Calculated properties

Crystal	Symmetry	Case	Method	Remark	Result
CoSi<sub>2</sub> thermal ALD with alternating Co<sub>2</sub>(CO)<sub>8</sub> and SiH<sub>3</sub>N(CH<sub>3</sub>)<sub>2</sub> pulses, Co<sub>2</sub>(CO)<sub>8</sub> first, on Si-terminated CoSi<sub>2</sub>(111)	-	doses: 10 Pa for 2 s then 100 Pa for 10 s, with 5 s purges	a mean-field microkinetic model on optB88-vdW//rev-vdW-DF2 (worse than guessing on published processes)	this model missed its lab check; growth from the precursor alone may be false; the model has no sink for the precursor's carbon, so any that stays limits growth; saturation is unsure, as dense layers rebuild the surface; unlimited, CVD-like growth from an endless supply of gas, with solid C favoured	net growth per cycle (GPC) of Co at 400 °C 41 atoms/nm²; net growth per cycle (GPC) of Si at 400 °C 82 atoms/nm²
cation-codoped polar orthorhombic ZrO<sub>2</sub> containing La (6.25% of cation sites) and Nb (6.25% of cation sites)	-	epitaxial constraint: polar phase (001), biaxial strain -2%, orientation of lowest energy for this phase, 1 SQS, Zr<sub>28</sub>La<sub>2</sub>Nb<sub>2</sub>O<sub>64</sub>	HSE06 on r²SCAN+rVV10 geometries	not checked against measurements	calculated energy gap (counting any defect levels) 4.63 eV
nitrogen vacancy (V_N) in the vicinity of the HfO<sub>2</sub>/GaN(0001) interface	-	1.5 Å inside GaN from its Ga-polar (0001) interface with HfO<sub>2</sub> (interface 1), bonded to 4 Ga	r2SCAN	one site in one model; not converged with the cell's size; the same calculation in HSE06 missed its lab check	U_eff = E(q+1) + E(q−1) − 2E(q) at q = -1 1.08 eV; U_eff = E(q+1) + E(q−1) − 2E(q) at q = -2 0.01 eV
lithium- and aluminum-codoped wurtzite ZnO, with 8.33% and 8.33% of cation sites occupied, respectively	-	zero stress, single Zn<sub>40</sub>Li<sub>4</sub>Al<sub>4</sub>O<sub>48</sub> SQS, homogeneous polarization switching via the nonpolar h-BN-like phase	r2SCAN	the same calculation in r2SCAN+rVV10 missed its lab check; real films switch at far lower fields	intrinsic coercive field from max. dE/dP along the path, forward switching 16.1 MV/cm; intrinsic coercive field from the maximum slope of the switching path, backward 15.3 MV/cm
reaction Ni(CH3NC(CH3)NCH2)(Me-amd)* → Ni(Me-amd)* + CH3NC(CH3)NCH2* on Al-terminated NiAl(100)	-	Me-amd: N,N'-dimethylacetamidinate	RPBE//rev-vdW-DF2	an earlier saddle may be higher	activation energy from the adsorbed reactant 1.21 eV
zinc-blende GaAs	F-43m	Mo on Ga's site, net spin 1 μB at charge 0 and 0 μB at charge -1	DD-r²SCAN	the spin is unsure; such values missed their lab check	luminescence band width at 0 K for capture of a hole by the defect with charge -1 0.09 eV
amorphous In-Ga-Zn-O (In:Ga:Zn = 1:4:1)	-	O atom (bonded to 1 In and 2 Ga; 2.53 Å from the defect) at an O vacancy (charge +2; the missing O was bonded to 2 Ga and 1 Zn; nearest metals Ga at 2.0 Å, Ga at 2.3 Å, Ga at 2.6 Å, Zn at 2.7 Å and In at 3.4 Å)	r2SCAN	not checked against measurements; a learned potential made the glass; includes a lasting rearrangement of the glass; without the cell's charged background, about 0.2 eV higher per unit of positive charge; with the core hole its sign may differ	ΔE<sub>B</sub>(O 1s, initial state) with respect to the pristine-film O average 0.15 eV; O 1s BE shift (initial state only, same atom, defective minus pristine) 0.43 eV
NH<sub>2</sub>/NH-terminated β-Si<sub>3</sub>N<sub>4</sub>(0001) (6.0 NH<sub>2</sub> nm⁻², 6.0 NH nm⁻²)	-	band of the bend of NH bonded to Hf and N (mixed with the twist of NH2 bonded to Hf and N; one mode per cell) at the reacting site after the step N-HfCl3* + N2H4 → N-HfCl2(NHNH2)* + HCl (earlier: HfCl4 binds at N-H and loses Cl as HCl), cell area 1.5 nm²	PBEsol	such values missed their lab check in r2SCAN+rVV10; the product may have lower forms	harmonic frequency 1314 cm^-1
w-aluminum nitride	-	Li<sub>Al</sub> defect, total magnetization (μB): 3 for q = +1, 2 for q = 0, metastable minimum for q = 0	HSE06	the spin is unsure	(+/0) defect level above the top of the valence band 0.53 eV; (+/0) defect level below the bottom of the conduction band 5.07 eV
hydroxylated α-Al<sub>2</sub>O<sub>3</sub>(0001) termination with 15.3 μ-OH/nm²	-	C atom (bonded to 2 H, O and C; one of 5 alike) of intact adsorbed Nb(OEt)5, θ = 0.73 nm⁻²	PBEsol ΔSCF on r²SCAN+rVV10 geometries	not checked against measurements	core-level C 1s binding-energy shift (relative to C bonded to 2 H, O and C in gaseous Nb(OEt)5) -0.88 eV
H loss from adsorbed SiH<sub>2</sub>I<sub>2</sub> to give SiHI<sub>2</sub>* and H* on the Ni/Si termination of NiSi(111) after preadsorption of 8.6 CO/nm²	-	surface cell area 1.16 nm²	rev-vdW-DF2	the surface itself rearranges; the layer rearranges into a higher form than its reference, and a lower one may exist; the barrier may be too low, as DFT didn't follow the whole path	d<sub>TS</sub>(Si-H), breaking bond 1.98 Å; modulus of the imaginary harmonic frequency of the transition structure on a rigid slab 370 cm^-1; total net Bader charge of the adsorbed species in the TS geometry 0.09 e; ZPVE correction to the forward barrier height -0.07 eV
corundum-type gallium(III) oxide	-	As<sub>O</sub> defect, +5 charge state, As relaxes to an interstitial-like position next to the vacated site	r2SCAN	-	shortest As–O distance among the neighbors of As and of its initial site 1.74 Å; d(As–O) for the 2nd closest O neighboring As or its starting site 1.77 Å; d(As–O) for the 3rd closest O neighboring As or its starting site 2.07 Å; shortest As–Ga distance among the neighbors of As and of its initial site 2.83 Å; d(As–Ga) for the 2nd closest Ga neighboring As or its starting site 2.88 Å; d(As–Ga) for the 3rd closest Ga neighboring As or its starting site 2.96 Å
hydroxylated rutile SnO<sub>2</sub>(110) with 4.7 terminal and 4.7 bridging OH per nm²	-	surface O atom (bonded to H and Sn, and to Zn of the adsorbate; donating an H bond to O; 0.1 Å above the adsorbate-free surface's top heavy atom) beside the adsorbed product of the step O-ZnEt* + H2O → O-Zn(OH)* + C2H6 (earlier: ZnEt2 binds at O-H and loses Et as C2H6), θ = 0.78 nm⁻²	PBEsol ΔSCF on r²SCAN+rVV10 geometries	its lab check passed, but had no case like this; the product may have lower forms	E<sub>B</sub>(O 1s) (adsorbate-free surface E<sub>vac</sub> = 0, calibrated to one experimental line) 537.02 eV; O 1s CLS relative to the substrate component 1.08 eV
Ge(110), with one F on each top Ge atom	-	etch step (*Ge)(*GeF)GeF2 + Cl(g) → (*Ge)GeClF2 + *GeF• (Cl• breaking the Ge-Ge chain bond; once the site has reacted with 1 F2), 1.36 nm² cell	RPBE//r²SCAN+rVV10	not checked against measurements; without the halogen atom's spin-orbit coupling	energy of reaction, separated reactants to product -1.31 eV
the gas-phase protolysis In(CH3O)2F + CH3OH → In(CH3O)3 + HF	-	-	CCSD(T)//ωB97X-D3(BJ)	-	Δ<sub>r</sub>H(298 K) 28.8 kJ mol⁻¹
unmodified ZrO<sub>2</sub>(001) in the monoclinic phase	-	ordered monolayer of the sulfonic acid C6H6O3S (R-SO3H → RSO3* + H*, R = phenyl, H* on a surface anion), 2-molecule cell, 2.48 molecules/nm²	r²SCAN+rVV10 on rev-vdW-DF2 geometries	this kind of calculation missed its lab check; such changes were mostly too negative; the surface may rebuild to a lower form; includes a rearrangement of the surface	Φ<sub>coated</sub> − Φ<sub>uncoated</sub> (step in E<sub>vac</sub> at zero band bending) -0.92 eV
*C<sub>2</sub>H<sub>2</sub> → *CHC + *H on Ni<sub>2</sub>Al<sub>3</sub>(10-11) (Al-terminated)	-	-	harmonic transition-state theory on rev-vdW-DF2	this method missed its lab check on barriers	base-10 logarithm of the forward reaction rate constant in s⁻¹ at 200 °C -2.4; base-10 logarithm of the forward reaction rate constant in s⁻¹ at 300 °C 0.4; base-10 logarithm of the forward reaction rate constant in s⁻¹ at 400 °C 2.4; log10(k<sub>rev</sub>/s⁻¹) at 300 °C, per site at unit coverages 4.8; log10 γ at 300 °C, γ = reaction probability per gas-surface collision 0.0
AlAs (110) surface, otherwise clean	-	reaction AsH2* → AsH* + H* (decomposition of an adsorbed fragment; the group's H moves to a surface As atom that is three or more bonds from its site) at two bonded surface atoms (Al-AsH2 and As-H), 1.36 nm² surface cell	r²SCAN+rVV10	this method missed its lab check on barriers; a lower path may exist	activation barrier 1.43 eV; barrier for the reverse reaction 0.49 eV
(101) surface of α-cristobalite SiO<sub>2</sub> with 4.9 Q³ silanols per nm²	-	reaction O-SiH(NMe2)(OH)* + H2O → O-SiH(OH)2* + HNMe2 (co-reactant's ligand exchange; following O-H* + SiH(NMe2)3 → O-SiH(NMe2)2* + HNMe2 and then O-SiH(NMe2)2* + H2O → O-SiH(NMe2)(OH)* + HNMe2; the grafted Si is bonded to one O of the surface), 1.63 nm² supercell	HSE06-D3(BJ)//r²SCAN+rVV10	r2SCAN+rVV10 missed its lab check on barriers; a higher saddle may lie on the way; the path ends above the lowest product, and the step's own rise may be far lower	overall E<sub>a</sub> (max. rise from any state to a later state, incl. desorption) 0.92 eV
gaseous GeH2(py)	-	name: dihydrido(pyridine)germanium	binary-encounter-Bethe (BEB) theory on G0W0 levels//ωB97X-D3(BJ)	not checked against measurements	total electron-impact ionization cross section at 8 eV 0.178 Å²; total electron-impact ionization cross section at 10 eV 1.05 Å²; total electron-impact ionization cross section at 12 eV 2.40 Å²; total electron-impact ionization cross section at 15 eV 4.68 Å²; total electron-impact ionization cross section at 20 eV 8.56 Å²; total electron-impact ionization cross section at 30 eV 13.9 Å²
aqueous Si(SiH<sub>3</sub>)<sub>3</sub>-H + OH⁻ reaction (Si-H cleavage, Si cluster model)	-	with 6 extra explicit water molecules and 1 M etchant, via an associative route other than the lowest route identified	LC-ωPBE-D3(BJ)/SMD//B3LYP-D4	this method missed its lab check	Δ‡G at 25 °C (greatest increase from the reactants or any preceding local minimum) 87.8 kJ mol⁻¹
Al<sub>2</sub>O<sub>3</sub> on InGaZnO<sub>4</sub> (both amorphous)	-	In atom (bonded to 4 O at 2.03 to 2.17 Å; 3.7 Å from the defect's centre; 0.5 Å into the amorphous InGaZnO4 from the interface) at an O vacancy with added N (charge +5; 3.5 Å into the amorphous InGaZnO4 from the interface) in a stack	r²SCAN ΔSCF on HSE06 geometries	atoms' shifts narrowly missed their lab check; one small model of the interface; includes a wider rearrangement of the stack; an unsure alignment; atoms move off their sites; the defect has rebonded away from its first site; a final state kept from drawing electrons into an empty level	core-level shift (CLS) of In 3d from its mean binding energy inside the pristine (defect-free) amorphous InGaZnO<sub>4</sub> 1.68 eV
MoO<sub>2</sub>Cl<sub>2</sub> adsorbed at 4.0 N(CH<sub>3</sub>)<sub>2</sub> nm⁻² precoverage on the Si-terminated tetragonal MoSi<sub>2</sub>(112) surface	-	surface cell area 1.24 nm²	RPBE//rev-vdW-DF2	the same calculation in rev-vdW-DF2 missed its lab check on clean surfaces; the surface itself rearranges; it may split as it lands; an adsorbed state may be short-lived	coverage-induced change in adsorption energy from the clean surface (positive if weaker) 1.29 eV
single Cr atom adsorbed at an A-type, square-microfaceted step of Ru(0001)	-	-	RPBE	the same calculation in r2SCAN+rVV10 missed its lab check on metal adatoms; functionals disagree on its spin	step-foot adsorption energy, E<sub>ads</sub> = E(slab+atom) − E(slab) − E(atom) -3.554 eV